First-principles data

Q: What does DFT-r2SCAN give for the potassium niobium tungsten oxide K2Nb4WO9 (No. 99)?
A: The ρ is 6.35 g cm⁻³, the formation energy ΔE_cp relative to the most competing phases is 110 meV/atom, the cohesion energy is 6.25 eV atom⁻¹ and the DOS(E_F) is 0.23 per eV per atom.

Task: estimate the DFT-r2SCAN result for BaMn3Co8Sn3Sb2 (P4/mmm).
Answer: shear modulus 57 GPa and Young's modulus E 142 GPa

Q: What does DFT-r2SCAN give for Ni2Ga3 (P-4c2)?
A: The magnetic moment is 0.0 μ_B/atom.

Q: What does DFT-r2SCAN give for the lanthanum silver antimonide La6AgSb5 (No. 139)?
A: The ρ is 6.53 g cm⁻³, the formation energy ΔE_cp relative to the most competing phases is 85 meV/atom, the cohesion energy is 4.50 eV atom⁻¹ and the DOS(E_F) is 0.42 per eV per atom.

Q: What does DFT-HSE06 give for stillwellite-type barium borophosphate?
A: The computed energy band gap is 7.6 eV.

Task: estimate the DFT-r2SCAN result for Ti2Au2BN (No. 164).
Answer: formation energy -1.0 eV atom⁻¹

Task: estimate the DFT-r2SCAN result for a neutral O-site vacancy in double perovskite strontium magnesium molybdate (No. 87) (O-rich).
Answer: formation enthalpy 4.8 eV

Task: estimate the DFT-r2SCAN result for the (112) facet of strontium palladium arsenide SrPd2As2 (No. 123).
Answer: electron work function 3.7 eV

Task: estimate the RPBE result for the Lu20Pa3HfZrAl15C32(001) surface (No. 8).
Answer: carbon adsorption energy calculated with the RPBE functional 2.52 eV

In experiments on Bi2O3 (phase not stated), the band gap is 2.8 eV (n-type electrode).
Q: What does DFT-HSE06 give for ε-bismuth oxide?
A: The computed energy band gap is 3.2 eV.

Task: estimate the r2SCAN+U+rVV10 result for Cr18Si5O33(CH3)5(BO3) (No. 146).
Answer: magnetic moment 0.0 μ_B/atom

Q: What does r2SCAN+rVV10 give for K2TaNbO4 (Pmma)?
A: The compression modulus is 162 GPa.